We ran r2SCAN on magnesium-doped wurtzite ZnS (41.7% of cation sites) (fully relaxed, single Zn28Mg20S48 SQS, single domain) (remark: not checked against measurements) and found that its piezoelectric constant e33 is 0.37 C/m², its piezoelectric constant e31 is -0.20 C/m², its piezoelectric constant e15 is -0.16 C/m² and its piezoelectric constant e31,f of a clamped film is -0.33 C/m².

We ran PBEsol on polar orthorhombic (Pca21) Hf0.5Zr0.5O2 with Ti on 12.5% of the cation sites ((111) film at +2% biaxial strain, one quasi-random Hf14Zr14Ti4O64 cell, single domain, axis 1 the long one and 3 along the polarization as counted from fluorite) (remark: not checked against measurements) and found that its piezoelectric constant e33 is -3.70 C/m², its piezoelectric constant e31 is -6.80 C/m², its piezoelectric constant e32 is -4.54 C/m², its piezoelectric constant e15 is -1.22 C/m² and its piezoelectric constant e24 is 0.62 C/m².

When (Ca, Ti)-codoped w-GaN with Ca on 8.33% and Ti on 8.33% of cation sites ((0001) film, 0% biaxial strain, one Ga40Ca4Ti4N48 SQS, single-domain) is calculated with r2SCAN+rVV10 (remark: not checked against measurements), the piezoelectric constant e33 is 1.14 C/m², the piezoelectric constant e31 is -0.35 C/m², the piezoelectric constant e15 is -0.30 C/m² and the piezoelectric constant e31,f of a clamped film is -0.75 C/m².

We ran PBEsol on ZrO2 (polar orthorhombic, No. 29) doped with Ca and Ta on 6.25% and 12.5% of the cation sites respectively (zero stress, single Zr26Ta4Ca2O64 SQS, single domain, axis 1 ∥ long axis, axis 3 ∥ P (fluorite reference)) (remark: not checked against measurements) and found that its piezoelectric constant e33 is -1.30 C/m², its piezoelectric constant e31 is -1.57 C/m², its piezoelectric constant e32 is -1.66 C/m², its piezoelectric constant e15 is -0.14 C/m² and its piezoelectric constant e24 is 1.02 C/m².

When polar orthorhombic (Pca21) Hf0.5Zr0.5O2 with K on 6.25% of the cation sites and compensating vacancies on 4.69% of the O sites (stress-free, one quasi-random Hf15Zr15K2O61 cell, single domain, axis 1 the long one and 3 along the polarization as counted from fluorite) is calculated with LDA (remark: not checked against measurements; a more distorted form of the stress-free polar phase is lower), the piezoelectric constant e33 is -1.39 C/m², the piezoelectric constant e31 is -0.94 C/m², the piezoelectric constant e32 is -1.64 C/m², the piezoelectric constant e15 is -0.12 C/m² and the piezoelectric constant e24 is 0.49 C/m².

We ran HSE06 on Hf0.5Zr0.5O2 (polar orthorhombic, No. 29) doped with Mg and W on 6.25% and 6.25% of the cation sites respectively (zero stress, single Hf14Zr14Mg2W2O64 SQS, single domain, axis 1 ∥ long axis, axis 3 ∥ P (fluorite reference)) (remark: not checked against measurements) and found that its piezoelectric constant e33 is -1.57 C/m², its piezoelectric constant e31 is -2.76 C/m², its piezoelectric constant e32 is -1.70 C/m², its piezoelectric constant e15 is -0.46 C/m² and its piezoelectric constant e24 is 0.55 C/m².

When (Be, Zr)-codoped w-GaN with Be on 25% and Zr on 25% of cation sites (fully relaxed, single Ga24Be12Zr12N48 SQS, single domain) is calculated with LDA (remark: not checked against measurements), the piezoelectric constant e33 is 1.68 C/m², the piezoelectric constant e31 is -0.49 C/m², the piezoelectric constant e15 is -0.20 C/m² and the piezoelectric constant e31,f of a clamped film is -1.27 C/m².

When polar orthorhombic (Pca21) Hf0.5Zr0.5O2 with Pr on 6.25% of the cation sites and compensating vacancies on 1.56% of the O sites (stress-free, one quasi-random Hf15Zr15Pr2O63 cell, single domain, axis 1 the long one and 3 along the polarization as counted from fluorite) is calculated with PBEsol (remark: not checked against measurements), the piezoelectric constant e33 is -1.51 C/m², the piezoelectric constant e31 is -1.45 C/m², the piezoelectric constant e32 is -1.63 C/m², the piezoelectric constant e15 is -0.25 C/m² and the piezoelectric constant e24 is 0.68 C/m².